Relaxed structures from a DFT study of these cases:
- the reaction Zr(dmae)2* + F* + Hdmae(g) → Zr(dmae)3* + HF(g) (dmae = 2-dimethylaminoethoxide) at a top Zr atom (originally bonded to 6 F; already out on the surface, 6.4 Å from its lattice site) on fluorinated monoclinic ZrO2(-111), with 18.0 F per nm²
- the reaction Zr(dmae)3* + F* → Zr vacancy + ZrF(dmae)3(g) (dmae = 2-dimethylaminoethoxide) at a top Zr atom (originally bonded to 6 F; already out on the surface, 6.4 Å from its lattice site) on fluorinated monoclinic ZrO2(-111), with 18.0 F per nm²
- the reaction Zr* + 4 F* → Zr vacancy + ZrF4(g) at a top Zr atom (originally bonded to 6 F; already out on the surface, 6.4 Å from its lattice site) on fluorinated monoclinic ZrO2(-111), with 18.0 F per nm²
- the reaction Zr* + 4 F* + 3 Hdmae(g) → Zr vacancy + ZrF(dmae)3(g) + 3 HF(g) (dmae = 2-dimethylaminoethoxide) at a top Zr atom (originally bonded to 6 F; already out on the surface, 6.4 Å from its lattice site) on fluorinated monoclinic ZrO2(-111), with 18.0 F per nm²
- a top Zr atom (originally bonded to 6 F; already out on the surface, 6.4 Å from its lattice site) carrying 2 dmae (the surface has 2 F fewer; dmae = 2-dimethylaminoethoxide) on fluorinated monoclinic ZrO2(-111), with 18.0 F per nm²
- a top Zr atom (originally bonded to 6 F; already out on the surface, 6.4 Å from its lattice site) carrying 3 dmae (the surface has 3 F fewer; dmae = 2-dimethylaminoethoxide) on fluorinated monoclinic ZrO2(-111), with 18.0 F per nm²

They can include metastable forms and reference structures, such as a clean host or a free molecule. Learned potentials proposed many of the starting structures, and made any amorphous part.

A slab (C12F45H30N3O51Zr36), relaxed in r2SCAN+rVV10 with the first 48 atoms held:
177
Lattice="11.9703 0 0 -4.9808 11.1149 0 0 0 30" pbc="T T F"
F 9.416 1.998 6.005
F 3.769 5.708 6.004
F -1.879 9.416 6
F 6.556 1.361 6.582
F 0.907 5.067 6.582
F 7.224 8.771 6.582
F 2.499 2.951 6.812
F 8.819 6.657 6.812
F 3.168 10.36 6.813
F -0.054 2.424 6.918
F 6.268 6.127 6.92
F 0.618 9.832 6.919
F 1.662 0.015 7.116
F 7.983 3.722 7.116
F 2.332 7.427 7.116
F 10.669 0.321 7.457
F 5.018 4.027 7.457
F -0.633 7.733 7.457
Zr 9.733 2.516 7.792
Zr 4.082 6.221 7.793
Zr -1.568 9.925 7.79
O 4.276 0.652 7.855
O -1.375 4.358 7.854
O 4.945 8.062 7.856
Zr 6.382 0.217 8.083
Zr 0.73 3.923 8.081
Zr 7.05 7.628 8.082
Zr 3.832 2.529 8.253
Zr -1.818 6.235 8.253
Zr 4.502 9.94 8.254
F 8.421 0.907 8.529
F 2.77 4.612 8.528
F -2.88 8.319 8.529
Zr 0.496 0.382 8.725
Zr 6.815 4.087 8.724
Zr 1.165 7.793 8.724
F 1.828 2.098 8.913
F 8.149 5.802 8.914
F 2.499 9.507 8.915
O 5.924 2.207 8.965
O 0.273 5.912 8.964
O 6.593 9.617 8.966
O -0.662 2.122 9.224
O 5.658 5.827 9.225
O 0.008 9.533 9.225
O 8.57 3.279 9.473
O 2.92 6.984 9.473
O -2.73 10.69 9.473
O 3.851 2.976 10.204
O -1.808 6.661 10.201
O 4.536 10.399 10.198
O 6.679 0.25 10.536
O 1.001 3.941 10.529
O 7.343 7.638 10.56
O 0.221 0.306 10.827
O 6.554 4.002 10.825
O 0.896 7.71 10.84
Zr 5.542 2.025 11.136
O 4.24 0.463 11.222
Zr -0.105 5.747 11.159
O 4.907 7.864 11.24
Zr 6.225 9.431 11.159
Zr -0.259 2.362 11.291
O -1.402 4.153 11.341
Zr 0.387 9.792 11.332
Zr 6.04 6.075 11.352
Zr 8.614 3.556 11.488
Zr 2.965 7.237 11.524
Zr -2.696 10.997 11.542
O 9.748 1.755 11.638
O 4.091 5.424 11.62
O -1.561 9.169 11.601
Zr 8.467 0.151 11.763
Zr 2.784 3.839 11.804
Zr -2.842 7.59 11.788
O 2.454 9.312 12.048
O 1.733 1.924 12.077
O 8.103 5.569 12.1
O 7.339 1.995 12.368
O 1.669 5.667 12.361
O -3.961 9.417 12.363
O 4.488 2.82 12.713
O -1.168 6.619 12.685
O 5.165 10.28 12.699
F -0.219 2.696 13.396
O 6.082 6.539 13.4
O 0.515 10.282 13.38
O 2.722 0.103 13.644
O 3.307 7.459 13.623
F 8.908 3.712 13.697
O 8.128 0.055 13.904
O 2.461 3.743 13.94
O -3.238 7.459 13.903
F 0.788 7.612 14.093
Zr 2.204 9.237 14.134
O 6.512 3.879 14.197
Zr 7.7 5.544 14.187
O 0.212 0.15 14.304
Zr 1.462 1.782 14.325
Zr 7.632 2.042 14.565
F 0.013 5.282 14.599
Zr -3.529 9.501 14.632
Zr 4.594 3.427 14.692
Zr 2.035 5.733 14.659
Zr -1.256 7.017 14.738
F 6.307 8.876 14.665
Zr 5.275 10.915 14.726
O -1.458 9.037 14.857
F 9.726 1.746 14.968
O 4.131 5.372 15.027
Zr -0.665 10.922 15.032
O 5.733 1.51 15.076
Zr 4.898 7.23 15.113
F 3.996 9.283 15.294
F 3.324 1.856 15.39
F 9.383 5.573 15.453
F 1.074 9.763 15.732
F 6.696 6.231 15.819
F 2.565 7.383 15.872
F 0.72 2.358 15.982
F -2.727 10.915 16.001
F 7.692 3.05 16.332
F -3.729 8.554 16.307
F 7.718 0.675 16.395
F 1.864 4.883 16.376
F -0.409 7.104 16.487
F 5.683 10.739 16.594
O 5.114 3.355 16.814
F 4.95 7.553 17.001
O 4.643 0.207 17.147
H 10.28 3.692 17.214
H 2.929 9.591 17.392
Zr 6.203 1.634 17.48
H 3.778 4.769 17.504
H 5.478 5.259 17.569
H 2.949 2.667 17.734
C 4.79 4.428 17.719
H -0.889 5.195 17.694
H 0.838 8.878 17.663
H -1.471 9.661 17.694
H 7.974 4.78 17.864
C -1.289 4.254 18.072
C -0.693 10.311 18.106
H 9.334 1.956 18.217
H 8.935 6.229 18.184
C 2.928 9.833 18.446
H -0.46 3.676 18.487
C 0.534 9.514 18.486
C 8.573 5.299 18.627
H 3.747 10.522 18.643
C 3.062 2.395 18.778
N 1.637 10.444 18.826
H 2.717 1.371 18.9
O 7.398 2.182 18.901
H 3.092 8.907 19.011
H -1.119 10.814 18.979
C 4.906 3.919 19.138
N 9.702 4.527 19.113
C 8.795 2.123 19.156
N 4.474 2.506 19.212
H 0.3 8.856 19.332
H 2.432 3.058 19.384
H 5.938 3.96 19.489
H 7.92 5.556 19.467
H 8.989 1.255 19.798
H 4.287 4.54 19.8
C 9.348 3.354 19.882
C 1.651 10.652 20.281
H 10.261 3.013 20.388
H 7.291 0.362 20.541
C 4.557 2.113 20.624
H 0.65 10.881 20.633
H 8.635 3.646 20.662
H 4.149 1.113 20.757
H 1.991 9.741 20.79
H 5.596 2.137 20.949
H 3.968 2.802 21.244

A slab (C12F45H30N3O51Zr36), relaxed in r2SCAN+rVV10 with the first 48 atoms held:
177
Lattice="11.9703 0 0 -4.9808 11.1149 0 0 0 30" pbc="T T F"
F 9.416 1.998 6.005
F 3.769 5.708 6.004
F -1.879 9.416 6
F 6.556 1.361 6.582
F 0.907 5.067 6.582
F 7.224 8.771 6.582
F 2.499 2.951 6.812
F 8.819 6.657 6.812
F 3.168 10.36 6.813
F -0.054 2.424 6.918
F 6.268 6.127 6.92
F 0.618 9.832 6.919
F 1.662 0.015 7.116
F 7.983 3.722 7.116
F 2.332 7.427 7.116
F 10.669 0.321 7.457
F 5.018 4.027 7.457
F -0.633 7.733 7.457
Zr 9.733 2.516 7.792
Zr 4.082 6.221 7.793
Zr -1.568 9.925 7.79
O 4.276 0.652 7.855
O -1.375 4.358 7.854
O 4.945 8.062 7.856
Zr 6.382 0.217 8.083
Zr 0.73 3.923 8.081
Zr 7.05 7.628 8.082
Zr 3.832 2.529 8.253
Zr -1.818 6.235 8.253
Zr 4.502 9.94 8.254
F 8.421 0.907 8.529
F 2.77 4.612 8.528
F -2.88 8.319 8.529
Zr 0.496 0.382 8.725
Zr 6.815 4.087 8.724
Zr 1.165 7.793 8.724
F 1.828 2.098 8.913
F 8.149 5.802 8.914
F 2.499 9.507 8.915
O 5.924 2.207 8.965
O 0.273 5.912 8.964
O 6.593 9.617 8.966
O -0.662 2.122 9.224
O 5.658 5.827 9.225
O 0.008 9.533 9.225
O 8.57 3.279 9.473
O 2.92 6.984 9.473
O -2.73 10.69 9.473
O 3.856 2.989 10.193
O -1.808 6.666 10.214
O 4.535 10.394 10.2
O 6.677 0.247 10.538
O 1.01 3.957 10.53
O 7.351 7.629 10.594
O 0.225 0.301 10.831
O 6.552 4.009 10.827
O 0.905 7.713 10.836
Zr 5.542 2.024 11.147
O 4.234 0.459 11.212
Zr -0.123 5.752 11.156
Zr 6.234 9.436 11.169
Zr -0.265 2.368 11.28
O -1.404 4.154 11.287
O 4.921 7.862 11.264
Zr 0.383 9.789 11.332
Zr 6.066 6.063 11.402
Zr 8.608 3.565 11.481
Zr 2.987 7.262 11.495
O 9.757 1.754 11.629
O -1.562 9.153 11.614
Zr -2.691 10.984 11.55
O 4.093 5.44 11.654
Zr 8.47 0.168 11.77
Zr 2.796 3.831 11.775
Zr -2.843 7.561 11.842
O 2.473 9.314 12.038
O 1.721 1.931 12.079
O 8.122 5.562 12.136
O 7.344 1.994 12.35
O 1.68 5.697 12.376
O -3.959 9.409 12.387
O 4.417 2.817 12.676
O -1.137 6.566 12.728
O 5.155 10.28 12.704
F -0.214 2.778 13.36
O 6.139 6.544 13.44
O 0.514 10.27 13.365
O 2.709 0.119 13.642
F 8.95 3.691 13.611
O 3.305 7.451 13.653
O 8.118 0.075 13.936
O 2.461 3.782 13.95
O 6.418 3.919 14.026
O -3.209 7.44 13.956
F 0.796 7.657 14.061
Zr 2.194 9.298 14.112
O 0.193 0.178 14.31
Zr 1.438 1.796 14.292
Zr 7.77 5.442 14.291
Zr 2.147 5.794 14.473
Zr 7.558 2.136 14.572
Zr -3.513 9.521 14.637
Zr 4.56 3.414 14.687
F 6.313 8.914 14.674
Zr 5.248 10.934 14.729
O 5.641 1.532 14.795
Zr -1.205 7.085 14.788
O -1.448 9.081 14.834
F 0.22 5.381 14.922
F 9.691 1.752 14.951
Zr -0.65 10.989 15.048
O 4.124 5.394 15.069
Zr 4.98 7.233 15.075
F 3.97 9.245 15.302
F 3.266 1.878 15.398
F -2.432 5.562 15.433
F 1.122 9.814 15.738
F 6.747 6.233 15.848
F 0.589 2.476 15.862
F 7.955 3.686 15.863
F 2.404 7.185 15.944
F -2.727 10.935 16.006
F -3.746 8.606 16.322
F 7.53 1.132 16.434
F -0.577 7.245 16.618
F 5.585 10.768 16.611
O 5.143 3.291 16.799
F 4.979 7.565 16.965
O 4.69 0.245 17.114
H 0.391 4.43 17.415
N 2.473 4.183 17.513
H 5.716 5.145 17.532
H 1.302 5.95 17.51
H 3.017 10.04 17.486
H 3.576 5.929 17.622
H -1.308 9.6 17.623
H 8.526 6.574 17.713
H 3.158 2.199 17.808
C 5.027 4.344 17.794
H 9.252 4.419 17.768
H 1.019 9.038 17.796
H 1.415 2.416 17.894
C 1.253 4.923 17.864
Zr 6.087 1.716 17.956
C 3.618 4.926 18.038
C 2.372 2.863 18.148
C -0.651 10.347 18.078
C 0.612 9.672 18.579
C 2.988 10.205 18.557
H 9.651 2.266 18.723
H 5.404 3.944 18.745
O 7.613 2.474 18.802
C 8.367 6.587 18.789
H 3.736 10.954 18.815
C 9.15 4.338 18.852
H -1.201 10.84 18.883
H 1.115 4.948 18.958
H 7.516 7.239 18.992
N 1.646 10.681 18.96
H 3.514 5.036 19.133
H 3.229 9.264 19.064
C 8.889 2.884 19.213
H 2.447 2.961 19.242
H -1.842 4.613 19.3
N 8.093 5.243 19.265
H -2.702 7.026 19.26
H 0.378 9.03 19.435
F 4.894 1.778 19.479
H 8.976 2.726 20.295
C 1.645 10.873 20.427
H 7.305 0.569 20.687
C 7.871 5.232 20.696
H 5.627 0.019 20.765
H 7.094 5.957 20.943
H 1.977 9.952 20.919
H 7.529 4.249 21.025
H 8.779 5.498 21.271

A slab (C12F45H30N3O51Zr36), relaxed in r2SCAN+rVV10 with the first 48 atoms held:
177
Lattice="11.9703 0 0 -4.9808 11.1149 0 0 0 30" pbc="T T F"
F 9.416 1.998 6.005
F 3.769 5.708 6.004
F -1.879 9.416 6
F 6.556 1.361 6.582
F 0.907 5.067 6.582
F 7.224 8.771 6.582
F 2.499 2.951 6.812
F 8.819 6.657 6.812
F 3.168 10.36 6.813
F -0.054 2.424 6.918
F 6.268 6.127 6.92
F 0.618 9.832 6.919
F 1.662 0.015 7.116
F 7.983 3.722 7.116
F 2.332 7.427 7.116
F 10.669 0.321 7.457
F 5.018 4.027 7.457
F -0.633 7.733 7.457
Zr 9.733 2.516 7.792
Zr 4.082 6.221 7.793
Zr -1.568 9.925 7.79
O 4.276 0.652 7.855
O -1.375 4.358 7.854
O 4.945 8.062 7.856
Zr 6.382 0.217 8.083
Zr 0.73 3.923 8.081
Zr 7.05 7.628 8.082
Zr 3.832 2.529 8.253
Zr -1.818 6.235 8.253
Zr 4.502 9.94 8.254
F 8.421 0.907 8.529
F 2.77 4.612 8.528
F -2.88 8.319 8.529
Zr 0.496 0.382 8.725
Zr 6.815 4.087 8.724
Zr 1.165 7.793 8.724
F 1.828 2.098 8.913
F 8.149 5.802 8.914
F 2.499 9.507 8.915
O 5.924 2.207 8.965
O 0.273 5.912 8.964
O 6.593 9.617 8.966
O -0.662 2.122 9.224
O 5.658 5.827 9.225
O 0.008 9.533 9.225
O 8.57 3.279 9.473
O 2.92 6.984 9.473
O -2.73 10.69 9.473
O 3.852 2.976 10.202
O -1.809 6.659 10.201
O 4.535 10.4 10.198
O 6.679 0.251 10.537
O 1 3.941 10.53
O 7.342 7.638 10.559
O 0.22 0.304 10.827
O 6.554 4.002 10.825
O 0.896 7.712 10.839
Zr 5.543 2.026 11.137
O 4.24 0.461 11.225
Zr -0.107 5.748 11.161
O 4.907 7.866 11.239
Zr 6.224 9.431 11.16
Zr -0.261 2.362 11.287
O -1.402 4.153 11.345
Zr 0.388 9.792 11.332
Zr 6.04 6.077 11.354
Zr 8.612 3.556 11.49
Zr 2.965 7.241 11.524
Zr -2.694 10.989 11.539
O 9.746 1.757 11.635
O 4.091 5.426 11.618
O -1.56 9.166 11.598
Zr 8.466 0.154 11.766
Zr 2.785 3.843 11.799
Zr -2.842 7.587 11.791
O 2.452 9.316 12.046
O 1.738 1.919 12.069
O 8.102 5.569 12.101
O 7.339 1.996 12.374
O 1.671 5.672 12.358
O -3.961 9.412 12.363
O 4.485 2.821 12.707
O -1.168 6.622 12.687
O 5.165 10.284 12.701
F -0.221 2.679 13.392
O 6.077 6.539 13.402
O 0.517 10.281 13.386
O 2.721 0.085 13.643
O 3.309 7.472 13.621
F 8.907 3.715 13.704
O 8.127 0.06 13.908
O 2.456 3.738 13.931
O -3.238 7.454 13.907
F 0.792 7.605 14.106
Zr 2.209 9.24 14.136
O 6.507 3.88 14.191
Zr 7.691 5.547 14.19
O 0.217 0.141 14.305
Zr 1.476 1.765 14.294
Zr 7.631 2.053 14.577
F 0.006 5.267 14.573
Zr 2.029 5.731 14.65
Zr -3.529 9.493 14.637
Zr 4.589 3.426 14.685
Zr -1.255 7.004 14.748
F 6.297 8.868 14.655
Zr 5.275 10.915 14.726
O -1.454 9.024 14.865
F 9.726 1.747 14.977
O 4.12 5.372 15.011
Zr -0.657 10.909 15.041
O 5.728 1.529 15.075
Zr 4.889 7.23 15.124
F 3.988 9.292 15.314
F 3.329 1.835 15.36
F 9.369 5.57 15.464
F 1.076 9.738 15.738
F 6.678 6.21 15.828
F 2.585 7.364 15.876
F 0.755 2.329 15.97
F -2.706 10.892 16.014
F -3.748 8.55 16.308
F 7.699 0.715 16.38
F 7.643 3.09 16.354
F 1.829 4.877 16.361
F -0.414 7.054 16.496
F 5.715 10.708 16.583
O 5.044 3.366 16.823
H -0.965 3.35 16.95
F 4.951 7.554 17.011
O 4.69 0.202 17.137
H 3.71 4.833 17.374
Zr 6.196 1.696 17.474
H 2.795 2.654 17.504
H 9.653 4.285 17.578
H 3.159 9.875 17.59
C 4.654 4.423 17.723
H 5.406 5.213 17.697
H -1.249 9.55 17.688
H 1.126 9.04 17.751
C -1.469 3.666 17.86
H -0.217 1.413 18.058
C -0.571 10.3 18.108
H -0.764 4.285 18.445
H 2.511 1.252 18.529
C 2.8 2.302 18.528
N 10.057 2.497 18.609
C 0.726 9.655 18.55
C 3.089 10.243 18.607
H 3.786 11.075 18.722
H 8.021 4.306 18.835
N 1.714 10.71 18.893
H -1.088 10.773 18.949
C 11.194 1.663 18.957
O 7.091 2.484 18.977
N 4.133 2.466 19.138
H 2.053 2.878 19.089
C 4.5 3.891 19.137
H 3.364 9.431 19.29
H 10.853 0.733 19.419
H 0.544 8.998 19.41
C 7.956 3.452 19.518
H -0.096 2.173 19.667
H 5.425 3.988 19.701
H 3.727 4.481 19.652
C 9.333 2.88 19.801
C 1.634 10.986 20.336
H 9.214 1.994 20.434
H 9.895 3.629 20.4
C 4.046 2.057 20.543
H 7.533 3.814 20.465
H 5.59 0.091 20.616
H 7.241 0.725 20.582
H 3.707 1.024 20.615
H 1.969 10.108 20.902
H 5.021 2.159 21.019
H 3.321 2.684 21.082

A slab (C12F45H30N3O51Zr36), relaxed in r2SCAN+rVV10 with the first 48 atoms held:
177
Lattice="11.9703 0 0 -4.9808 11.1149 0 0 0 30" pbc="T T F"
F 9.416 1.998 6.005
F 3.769 5.708 6.004
F -1.879 9.416 6
F 6.556 1.361 6.582
F 0.907 5.067 6.582
F 7.224 8.771 6.582
F 2.499 2.951 6.812
F 8.819 6.657 6.812
F 3.168 10.36 6.813
F -0.054 2.424 6.918
F 6.268 6.127 6.92
F 0.618 9.832 6.919
F 1.662 0.015 7.116
F 7.983 3.722 7.116
F 2.332 7.427 7.116
F 10.669 0.321 7.457
F 5.018 4.027 7.457
F -0.633 7.733 7.457
Zr 9.733 2.516 7.792
Zr 4.082 6.221 7.793
Zr -1.568 9.925 7.79
O 4.276 0.652 7.855
O -1.375 4.358 7.854
O 4.945 8.062 7.856
Zr 6.382 0.217 8.083
Zr 0.73 3.923 8.081
Zr 7.05 7.628 8.082
Zr 3.832 2.529 8.253
Zr -1.818 6.235 8.253
Zr 4.502 9.94 8.254
F 8.421 0.907 8.529
F 2.77 4.612 8.528
F -2.88 8.319 8.529
Zr 0.496 0.382 8.725
Zr 6.815 4.087 8.724
Zr 1.165 7.793 8.724
F 1.828 2.098 8.913
F 8.149 5.802 8.914
F 2.499 9.507 8.915
O 5.924 2.207 8.965
O 0.273 5.912 8.964
O 6.593 9.617 8.966
O -0.662 2.122 9.224
O 5.658 5.827 9.225
O 0.008 9.533 9.225
O 8.57 3.279 9.473
O 2.92 6.984 9.473
O -2.73 10.69 9.473
O 3.851 2.976 10.204
O -1.808 6.661 10.2
O 4.536 10.399 10.198
O 6.679 0.249 10.537
O 1.001 3.941 10.529
O 7.343 7.638 10.559
O 0.221 0.306 10.827
O 6.554 4.002 10.825
O 0.896 7.711 10.84
Zr 5.542 2.025 11.137
O 4.24 0.463 11.222
Zr -0.105 5.747 11.159
O 4.907 7.864 11.24
Zr 6.225 9.432 11.159
Zr -0.259 2.362 11.291
O -1.402 4.153 11.34
Zr 0.387 9.791 11.333
Zr 6.04 6.075 11.352
Zr 8.614 3.556 11.488
Zr 2.964 7.237 11.524
Zr -2.696 10.997 11.542
O 9.748 1.754 11.639
O 4.092 5.424 11.62
O -1.56 9.169 11.602
Zr 8.467 0.151 11.764
Zr 2.784 3.839 11.804
Zr -2.842 7.59 11.787
O 2.454 9.311 12.049
O 1.734 1.925 12.078
O 8.103 5.569 12.099
O 7.339 1.995 12.369
O 1.669 5.668 12.36
O -3.96 9.418 12.363
O 4.488 2.82 12.713
O -1.169 6.618 12.685
O 5.166 10.28 12.7
F -0.219 2.697 13.396
O 6.083 6.54 13.399
O 0.516 10.284 13.381
O 2.722 0.103 13.644
O 3.308 7.458 13.622
F 8.909 3.712 13.697
O 8.128 0.055 13.905
O 2.462 3.744 13.94
O -3.238 7.46 13.903
F 0.786 7.614 14.086
Zr 2.203 9.236 14.137
O 6.512 3.88 14.197
Zr 7.702 5.544 14.186
O 0.213 0.151 14.304
Zr 1.462 1.783 14.325
Zr 7.632 2.042 14.565
F 0.013 5.283 14.598
Zr -3.528 9.503 14.632
Zr 4.594 3.428 14.692
Zr 2.035 5.736 14.658
Zr -1.256 7.018 14.737
F 6.309 8.877 14.664
Zr 5.275 10.916 14.726
O -1.458 9.039 14.857
F 9.726 1.747 14.969
O 4.13 5.374 15.029
Zr -0.665 10.924 15.032
O 5.733 1.512 15.076
Zr 4.901 7.23 15.109
F 3.999 9.283 15.292
F 3.325 1.858 15.39
F 9.384 5.573 15.453
F 1.073 9.764 15.732
F 6.698 6.233 15.819
F 2.554 7.393 15.867
F 0.721 2.36 15.982
F -2.728 10.917 16.001
F 7.692 3.05 16.333
F -3.729 8.556 16.307
F 7.717 0.675 16.395
F 1.864 4.889 16.377
F -0.408 7.105 16.485
F 5.683 10.739 16.594
O 5.114 3.356 16.814
F 4.944 7.549 16.998
O 4.643 0.209 17.147
H 10.28 3.693 17.212
H 2.927 9.59 17.391
Zr 6.204 1.635 17.48
H 3.777 4.769 17.506
H 5.477 5.261 17.567
H 2.95 2.665 17.736
C 4.79 4.429 17.719
H -0.886 5.194 17.694
H 0.835 8.879 17.664
H -1.472 9.665 17.696
H 7.977 4.781 17.866
C -1.286 4.253 18.07
C -0.694 10.314 18.106
H 9.334 1.956 18.213
H 8.938 6.228 18.187
C 2.927 9.832 18.445
H -0.458 3.672 18.483
C 0.532 9.516 18.487
C 8.576 5.297 18.63
H 3.746 10.52 18.641
C 3.064 2.398 18.782
N 1.637 10.445 18.826
H 2.717 1.375 18.909
O 7.4 2.182 18.901
H 3.09 8.906 19.011
H -1.119 10.818 18.98
C 4.909 3.922 19.138
N 9.706 4.524 19.113
C 8.797 2.122 19.154
N 4.476 2.508 19.214
H 0.299 8.858 19.333
H 2.435 3.064 19.385
H 5.941 3.962 19.487
H 7.924 5.554 19.47
H 8.991 1.252 19.794
H 4.291 4.543 19.801
C 9.352 3.351 19.88
C 1.652 10.653 20.28
H 10.265 3.008 20.385
H 7.293 0.362 20.54
C 4.561 2.117 20.627
H 0.651 10.884 20.632
H 8.641 3.642 20.662
H 4.153 1.117 20.761
H 1.99 9.742 20.789
H 5.6 2.141 20.95
H 3.973 2.806 21.246
